First-principles data

a-InGaZnO4 at a low density of 4.75 g/cm³, O atom (bonded to 2 In, 1 Ga and 1 Zn; 3.43 Å from the defect) at an O vacancy holding one H (charge -1; as H on metal; the missing O was bonded to 3 In; nearest metals In at 1.6 Å, In at 1.9 Å, In at 2.1 Å, Zn at 3.0 Å and Zn at 3.3 Å) / HSE06 on r2SCAN geometries (remark: such values missed their lab check; a learned potential made the glass; it may ionize in a larger cell; metals trap two of the electrons, and in HSE06 such forms are almost never as stable as charge +1) / quadrupole coupling C_Q of ¹⁷O -2.65 MHz